Simulation summary

MnPd5Zn2(116) slab (I4/mmm)
functional: r²SCAN
work function: 4.52 eV

Ca2Cu2Si(001) slab (Immm)
functional: r²SCAN
work function: 2.35 eV

Co2GeP(210) slab (P2_1/c), treated as non-magnetic
functional: r²SCAN
work function: 4.95 eV

La2IrGe3(10-11) slab (P6/mmm)
functional: r²SCAN
work function: 3.09 eV

ThCr2Si2-type ScCo2Si2(105) slab, treated as non-magnetic
functional: r²SCAN
work function: 4.19 eV

GdCoC (P42/mmc), (101) surface
functional: r²SCAN
work function: 2.90 eV

tistarite (Ti2O3), (01-12) facet
functional: r²SCAN
work function: 2.93 eV
measured: Ti2O3 (R-3c): work function = 3.9 eV (single crystal, (10-12) face, UHV cleaved)

Mg2Ni2H5(102) slab (P4/mmm), treated as non-magnetic
functional: r²SCAN
work function: 3.95 eV

NbNi (Cmcm), (010) surface, no spin
functional: r²SCAN
work function: 3.62 eV

CaAs3(01-1) slab (P-1)
functional: r²SCAN+rVV10
work function: 4.73 eV

Ru2O5(310) slab (C2/c)
functional: r²SCAN
work function: 6.17 eV

Ag3Au5 (Cmmm), (221) surface
functional: r²SCAN
work function: 4.86 eV

Mg5Rh6Sb(101) slab (Immm)
functional: r²SCAN
work function: 4.00 eV

Mo3Si4(001) slab (I4/mmm)
functional: r²SCAN
work function: 4.06 eV

Zr3ZnS (Cmcm), (023) surface
functional: r²SCAN
work function: 3.92 eV

Nb4FeP(332) slab (I422)
functional: r²SCAN
work function: 4.07 eV

FeIr5(151) slab (Cmmm)
functional: r²SCAN+rVV10
work function: 5.25 eV

GdZnIn(10-13) slab (P6_3/mmc)
functional: r²SCAN
work function: 3.48 eV

CaNi2As2(001) slab (I4/mmm), treated as non-magnetic
functional: r²SCAN
work function: 2.51 eV

ZrCuSiAs(112) slab (P4/nmm)
functional: r²SCAN
work function: 4.41 eV

Ti2NbSi(001) slab (P4_2/n)
functional: PBEsol
work function: 4.17 eV

SbS(0001) slab (P-3m1)
functional: r²SCAN+rVV10
work function: 5.11 eV

Fe4CoAl(101) slab (P4/mmm)
functional: r²SCAN
work function: 4.07 eV

Hf2TaGe2(201) slab (P4/mbm)
functional: r²SCAN
work function: 4.34 eV